DFT results

[PBE] Co3Ni2Si10 (C2/m), +1.2% biaxial strain in the (001) plane: maximum distance from Ni to its first-shell neighbors = 2.371 Å, out-of-plane strain ε⊥ for the (001) orientation = -1.150 %
[HSE06@PBE] SnZrF6, free-standing 2D crystal, -0.5% biaxial strain in its plane: calculated minimum direct energy gap = 6.480 eV